DFT results

At the ωB97M-V//r2SCAN+rVV10 level, the reaction HfCl4 → HfCl3* + Cl* at a full inhibitor layer of methanethiol (bound by MeSH + OH* → CH3S* + H2O; 3.3 per nm²) on amorphous HfO2 with 6.7 OH per nm² (1.19 nm² cell) (remark: not checked against measurements; one patch of a glass that a learned potential made) shows a reaction energy from the separated reactants to the adsorbed products of -1.73 eV.

According to RPBE//r2SCAN+rVV10, the reaction BuSH → SH* + C4H9* (BuSH = butanethiol) on clean distorted cubic-phase TaN(100) (surface cell area 1.54 nm²) (remark: not checked against measurements; a structure isn't fully relaxed; its electronic state is in doubt; the ideal slab's distortion is peculiar to this cell) has a ΔE_rxn (separated reactants → adsorbed products, surface annealed) of -1.14 eV.

At the r2SCAN+rVV10 level, the reaction MoCl5 → MoCl4* + Cl* at a full inhibitor layer of (dimethylamino)trimethylsilane (bound by SiMe3(NMe2) → SiC3H9* + C2H6N*; 1.2 per nm²), less one molecule per cell, on W(110) with a (2×1) overlayer of 0.5 ML O in threefold hollow sites (surface cell area 1.70 nm²) (remark: not checked against measurements; other bonds change too) shows a reaction energy from the separated reactants to the adsorbed products of -4.16 eV.

According to r2SCAN+rVV10, the reaction Mo(CO)3(cht·H)* + H2 → MoH(CO)3(cht·H)* + H* (with that H on an atom that held the fragment) on methylated amorphous SiO2 (a model of SiOCH), with 2.8 Si-CH3 and 1.4 OH per nm², carrying the product of O-H* + Mo(cht)(CO)3 → O-Mo(CO)3(cht·H)* (1.45 nm² cell) (remark: not checked against measurements; a product has no bond to the surface, and might desorb; one patch of a glass that a learned potential made; other bonds change too; the precursor's own reaction is doubtful; the slab may have a lower form) has a reaction energy from the separated reactants to the adsorbed products of 0.20 eV.

At the HSE06-D3(BJ)//r2SCAN+rVV10 level, the reaction Ru(tmm)(CO)3 → Ru(tmm)(CO)2* + CO (Ru(tmm)(CO)3 = tricarbonyl(trimethylenemethane)ruthenium) on Ge(100)-(2×1), with one H on each dimer atom (1.28 nm² cell) (remark: not checked against measurements) shows a reaction energy from the separated reactants to the adsorbed products of 0.17 eV, an energy of the separated products relative to the separated reactants of 0.30 eV and an energy required to desorb the gaseous product of 0.13 eV.

At the r2SCAN+rVV10 level, the reaction Ru(tmm)(CO)3 → Ru(tmm)(CO)2* + CO* (Ru(tmm)(CO)3 = tricarbonyl(trimethylenemethane)ruthenium) at a full inhibitor layer of pinacolborane (bound by HBpin → HBpin*; 2.2 per nm²) on clean TiN(100) (surface cell area 1.78 nm²) (remark: not checked against measurements) shows a reaction energy from the separated reactants to the adsorbed products of 0.58 eV.

According to r2SCAN+rVV10, the reaction RuO4 → RuO3* + O* at a full inhibitor layer of butyltrihydroxysilane (bound by Si(nBu)(OH)3 → SiC4H11O3* + ½ H2; 5.4 per nm²), less one molecule per cell, on bare (111) face of copper (surface cell area 1.48 nm²) (remark: not checked against measurements; the inhibitors move aside, over an unknown barrier; the reference layer relaxed to a lower form) has a reaction energy from the separated reactants to the adsorbed products of -2.06 eV.

At the r2SCAN+rVV10 level, the reaction C4H9S* → C4H9* + S* at a full inhibitor layer of butanethiol (bound by BuSH → C4H9S* + H*; 2.5 per nm²) on bare TiC(100) (1.21 nm² cell) (remark: this method missed its lab check on layers' densities and losses; a product that is written as adsorbed lies loose; the products may lie far above their lowest places) shows a ΔE_rxn to the adsorbed products of 0.55 eV.